When monoclinic Ti3ZrS8 (Cm) is calculated with DFT-PBEsol, the formation energy is -1.25 eV per atom.
When a free-standing 2D crystal of β-ZrNBr (1 layer) is calculated with PBE+D3(BJ), the theoretical smallest direct gap is 2.052 eV.